DFT results

GaRu (Pm-3m), on the lattice of RuSi / WC / near-Fermi-level density of states (DOS, window half-width ≈ 0.2 eV) 0.790 states/eV per atom / ⟨v_F⟩ 5.241 10⁵ m/s
FeNbSe₄ (P2/m), at 3 GPa / r2SCAN+rVV10 / near-Fermi-level density of states (DOS, window half-width ≈ 0.2 eV) 0.575 states/eV per atom / spin polarization around the Fermi energy 2.92 % / highest spin moment of any atom 1.928 μB
Al₆Cu₂Rh (C2/m), at 5 GPa / r2SCAN (remark: doubtful) / near-Fermi-level density of states (DOS, window half-width ≈ 0.2 eV) 0.259 states/eV per atom
MoNbS₃Se (P3m1), +3.6% biaxial strain in the (0001) plane, other dimensions held / GFN1-xTB (tight binding) (remark: doubtful: it relaxed to a cell whose proportions differ from the given one's by over 8%) / near-Fermi-level density of states (DOS, window half-width ≈ 0.2 eV) 0.797 states/eV per atom / strain energy 21.25 meV/atom / mean biaxial stress (tension positive) 5.002 GPa
BiFMo (P-6m2) / LDA / near-Fermi-level density of states (DOS, window half-width ≈ 0.2 eV) 0.812 states/eV per atom / spin polarization around the Fermi energy 50.18 % / highest spin moment of any atom 1.335 μB
IrSi₂Ti (Pmmm) / r2SCAN / near-Fermi-level density of states (DOS, window half-width ≈ 0.2 eV) 0.477 states/eV per atom / ⟨v_F⟩ 4.821 10⁵ m/s
CoRuSi₂V₂ (R-3m), -0.5% biaxial strain in the (0001) plane / LAK / near-Fermi-level density of states (DOS, window half-width ≈ 0.2 eV) 0.830 states/eV per atom
MgTl₃ (P6₃/mmc) / WC (remark: doubtful) / near-Fermi-level density of states (DOS, window half-width ≈ 0.2 eV) 0.446 states/eV per atom
In₃Sr (P6₃/mmc) / PBEsol / near-Fermi-level density of states (DOS, window half-width ≈ 0.2 eV) 0.597 states/eV per atom
CuInNi₂Sb (P3m1) / PBE / near-Fermi-level density of states (DOS, window half-width ≈ 0.2 eV) 0.358 states/eV per atom
Sc2Bi2S3 (R-3m) / PBE+D3(BJ) / near-Fermi-level density of states (DOS, window half-width ≈ 0.2 eV) 0.851 states/eV per atom
C₂SiTa (P6₃mc), on the lattice of TiSiC2 / PBEsol / near-Fermi-level density of states (DOS, window half-width ≈ 0.2 eV) 0.303 states/eV per atom
Se₂V, isolated sheet, +3% uniaxial strain along a shortest lattice vector / PBEsol / near-Fermi-level density of states (DOS, window half-width ≈ 0.2 eV) 0.513 states/eV per atom / spin polarization around the Fermi energy -5.22 % / highest spin moment of any atom 0.755 μB / strain energy 5.526 meV/atom / σ_2D (uniaxial, tensile positive) 2.070 N/m
B2 RuZr, -2.4% biaxial strain in the (001) plane / PBE / near-Fermi-level density of states (DOS, window half-width ≈ 0.2 eV) 0.365 states/eV per atom / ⟨v_F⟩ 6.329 10⁵ m/s / strain energy 23.75 meV/atom / mean biaxial stress (tension positive) -9.359 GPa
CoFeSi₄ (R-3m), at 15 GPa / rev-vdW-DF2 / near-Fermi-level density of states (DOS, window half-width ≈ 0.2 eV) 0.547 states/eV per atom
CoNiGe2 (Pmn21) / PBE / near-Fermi-level density of states (DOS, window half-width ≈ 0.2 eV) 0.358 states/eV per atom
TaMoS2Te2 (P3m1) / SCAN / near-Fermi-level density of states (DOS, window half-width ≈ 0.2 eV) 0.549 states/eV per atom
WC-type CV, -2% biaxial strain in the (0001) plane / r2SCAN / near-Fermi-level density of states (DOS, window half-width ≈ 0.2 eV) 0.348 states/eV per atom / ⟨v_F⟩ 3.892 10⁵ m/s / spin polarization around the Fermi energy 0.62 % / highest spin moment of any atom 0.754 μB / strain energy 14.89 meV/atom / mean biaxial stress (tension positive) -12.89 GPa
CuInO₂ (P3m1), +1% uniaxial strain along [0001] / PBEsol / near-Fermi-level density of states (DOS, window half-width ≈ 0.2 eV) 0.430 states/eV per atom / ⟨v_F⟩ 1.940 10⁵ m/s / strain energy 0.175 meV/atom / axial stress under uniaxial loading (tensile positive) 0.736 GPa
Pt2Si (I4/mmm) / PBE / near-Fermi-level density of states (DOS, window half-width ≈ 0.2 eV) 0.257 states/eV per atom / ⟨v_F⟩ 10.37 10⁵ m/s
Ge₆NbTa₂ (C222) / PBE / near-Fermi-level density of states (DOS, window half-width ≈ 0.2 eV) 0.399 states/eV per atom
AgCo₉ (Amm2) / r2SCAN+rVV10 / near-Fermi-level density of states (DOS, window half-width ≈ 0.2 eV) 0.724 states/eV per atom / spin polarization around the Fermi energy -66.03 % / highest spin moment of any atom 1.989 μB
Al₂Cu₅Pt (R-3m) / PBEsol / near-Fermi-level density of states (DOS, window half-width ≈ 0.2 eV) 0.262 states/eV per atom
Si₄TaTiW₂ (Pmm2) / PBE / near-Fermi-level density of states (DOS, window half-width ≈ 0.2 eV) 0.399 states/eV per atom
Co₂Mn₃O₅ (R-3m) / LDA / near-Fermi-level density of states (DOS, window half-width ≈ 0.2 eV) 0.959 states/eV per atom / spin polarization around the Fermi energy -24.89 % / highest spin moment of any atom 4.180 μB
HfN₂Nb (R-3m) / LAK / near-Fermi-level density of states (DOS, window half-width ≈ 0.2 eV) 0.318 states/eV per atom / ⟨v_F⟩ 8.464 10⁵ m/s
GePd₄Si (C2/m), -2.4% biaxial strain in the (001) plane / PBE / near-Fermi-level density of states (DOS, window half-width ≈ 0.2 eV) 0.367 states/eV per atom
α-Zr, +2.25% shear strain between [0001] and [1-100] / r2SCAN / near-Fermi-level density of states (DOS, window half-width ≈ 0.2 eV) 0.845 states/eV per atom / ⟨v_F⟩ 3.700 10⁵ m/s
Al₄Ni₂PtRu (R-3m) / WC / near-Fermi-level density of states (DOS, window half-width ≈ 0.2 eV) 0.580 states/eV per atom
CoMnNi₂ (Pmmm), -0.75% uniaxial strain along [010] / PBE / near-Fermi-level density of states (DOS, window half-width ≈ 0.2 eV) 0.914 states/eV per atom / ⟨v_F⟩ 2.662 10⁵ m/s / spin polarization around the Fermi energy -26.17 % / highest spin moment of any atom 3.199 μB / strain energy 0.279 meV/atom / axial stress under uniaxial loading (tensile positive) -1.169 GPa
MoW (Cmmm), +1.6% uniaxial strain along [001], other dimensions held / PBEsol / near-Fermi-level density of states (DOS, window half-width ≈ 0.2 eV) 0.556 states/eV per atom / ⟨v_F⟩ 7.513 10⁵ m/s
Ni3Ag3GaBi (Pmm2), at 10 GPa / PBEsol / near-Fermi-level density of states (DOS, window half-width ≈ 0.2 eV) 0.570 states/eV per atom